Crystal	Space group	Case	experiment	Functional	Result
ordered InSb0.75P0.25	P-43m	-	-	PET-OMat-S (machine-learned potential)	minimum optical phonon frequency ω_min at the Γ point (imaginary modes negative) 37.10 1/cm
Ga2AlAs3	I-4m2	-	-	GGA-PBE	volume per atom 24 Å³ per atom
ordered Co2Si0.75Ge0.25	Pm	-	-	GGA-PBEsol	volume per atom 10 Å³ per atom
Bi3SbTe6	-	sheet, +3% biaxial strain in its plane	-	HSE	electron affinity (EA) 4.7 eV
Al1 Cu1 Se4 Si1	I-4	biaxially strained by -3% in the (001) plane	-	GGA-PBE	E_strain 9.026 meV/atom; mean in-plane stress σ∥ (positive = tensile) -2.217 GPa
O1 Sb4 Se4 Te1	Cm	biaxially strained by -0.5% in the (100) plane	-	PBE+D3(BJ)	volume per atom 26 Å³ per atom
Al3 N8 Ta3	Pm	biaxially strained by -1.5% in the (001) plane	-	GGA-PBEsol	longest N–X distance (X = first-shell neighbor) 2.166 Å; out-of-plane strain ε⊥ for the (001) orientation 1.461 %
Hf1 S6 Zr2	Immm	-	-	MACE-MPA-0 (machine-learned potential)	minimum optical phonon frequency ω_min at the Γ point (imaginary modes negative) 11.37 1/cm
Al1 N6 Sc5	C2/m	+0.5% [100] uniaxial strain	-	GGA-PBE	E_strain 0.303 meV/atom; uniaxial stress (+ tensile, − compressive) 1.970 GPa
Co2 Li2 O3	P43212	-	-	PBE+U	net magnetic moment μ 0.0 Bohr magnetons per atom
Ga1 In1 N6 Sc4	Pm	-	-	HSE06+D3(BJ)-ATM	calculated band gap Eg 2.2 eV
1T-TaSe2	-	-	-	rev-vdW-DF2	minimum optical phonon frequency ω_min at the Γ point (imaginary modes negative) 149.9 1/cm
Pt2SSeTe2	P3m1	-	-	PBE+D3(BJ)	enthalpy of formation 0.0 eV/atom
C1 Re3 Sn1	Pm-3m	-	-	PET-OMat-S (machine-learned potential)	minimum optical phonon frequency ω_min at the Γ point (imaginary modes negative) -114.2 1/cm
HfTi3O8	C2/m	+2.4% biaxial strain in the (001) plane	-	DFT-LDA	calculated minimum direct band gap 1.753 eV
Fe2 O3	R-3c	(0001) plane strained biaxially by -4.5%, remaining dimensions unchanged	unstrained Fe2 O3 (α, R-3c): band gap = 2.2 eV (pure)	GGA-PBEsol	calculated band gap Eg 0.0 eV